Computed values

Within LAK on r2SCAN geometries, a Zn atom (bonded to 3 O; 3.90 Å from the defect) at an O vacancy (charge +2; the missing O was bonded to 4 Zn; nearest metals Zn at 2.3 Å, Zn at 2.7 Å, Zn at 2.8 Å, Zn at 3.4 Å and Zn at 3.7 Å) in a-Ga-Zn-O (cation ratio Ga:Zn = 1:5) (remark: such values missed their lab check; a learned potential made the glass) is found to have a quadrupole coupling C_Q of ⁶⁷Zn of 54.5 MHz.
A Zn atom (bonded to 5 O; 3.78 Å from the defect) at an O vacancy (charge +2; the missing O was bonded to 1 In, 2 Ga and 1 Zn; nearest metals Zn at 2.3 Å, In at 2.6 Å, Ga at 2.8 Å, Ga at 2.9 Å and Ga at 3.1 Å) in In-Ga-Zn oxide (amorphous, 1:3:6 metal atomic ratio) was studied in HSE06 on r2SCAN geometries (remark: such values missed their lab check; a learned potential made the glass), where its quadrupole coupling C_Q of ⁶⁷Zn equals 26.2 MHz.
A Zn atom (bonded to 4 O at 1.94 to 2.07 Å) in In-Ga-Zn oxide (amorphous, 5:1:6 metal atomic ratio) (quenched structure 2, no defects) was studied in HSE06 on r2SCAN geometries (remark: such values missed their lab check; a learned potential made the glass), where its quadrupole coupling C_Q of ⁶⁷Zn equals 34.1 MHz.
Within HSE06 on r2SCAN geometries, a Zn atom (bonded to 5 O; 3.84 Å from the defect) at an O vacancy (charge +2; the missing O was bonded to 3 In and 1 Ga; nearest metals Ga at 2.1 Å, In at 2.3 Å, In at 2.4 Å, In at 2.5 Å and Zn at 3.1 Å) in glassy InGaZnO4 (remark: such values missed their lab check; a learned potential made the glass; includes a lasting rearrangement of the glass) is found to have a quadrupole coupling C_Q of ⁶⁷Zn of 25.5 MHz.
A Zn atom (bonded to 5 O at 1.99 to 2.38 Å) in a-Ga-Zn-O (cation ratio Ga:Zn = 5:1) (quenched structure 2, no defects) was studied in r2SCAN with semicore states (remark: such values missed their lab check; a learned potential made the glass; the sign means little, as η is near 1), where its quadrupole coupling C_Q of ⁶⁷Zn equals 11.7 MHz.
A Zn atom (bonded to 5 O; 2.27 Å from the defect) at interstitial H (charge -1; as a hydroxyl; nearest metals Zn at 2.3 Å, In at 2.4 Å, In at 2.7 Å, In at 2.8 Å and In at 3.0 Å) in In-Ga-Zn oxide (amorphous, 3:1:2 metal atomic ratio) was studied in DFT (r2SCAN) (remark: such values missed their lab check; a learned potential made the glass; metals trap two of the electrons, and in HSE06 such forms are almost never as stable as charge +1; includes a lasting rearrangement of the glass), where its quadrupole coupling C_Q of ⁶⁷Zn equals 15.8 MHz and its field-gradient asymmetry η equals 0.89.
Within DFT (r2SCAN), a Zn atom (bonded to 5 O; 3.11 Å from the defect) at an O vacancy (charge 0; the missing O was bonded to 1 In and 2 Zn; nearest metals In at 1.2 Å, Zn at 2.3 Å, Zn at 2.4 Å, In at 3.0 Å and Zn at 3.1 Å) in In-Ga-Zn oxide (amorphous, 2:1:3 metal atomic ratio) (remark: such values missed their lab check; a learned potential made the glass; includes a lasting rearrangement of the glass) is found to have a quadrupole coupling C_Q of ⁶⁷Zn of -14.9 MHz and a field-gradient asymmetry η of 0.49.
Within HSE06 on r2SCAN geometries, a Zn atom (bonded to 4 O at 1.91 to 2.06 Å) in amorphous In-Ga-Zn oxide (In:Ga:Zn = 1:1:2) (defect-free, quenched sample 4) (remark: such values missed their lab check; a learned potential made the glass) is found to have a quadrupole coupling C_Q of ⁶⁷Zn of 15.2 MHz.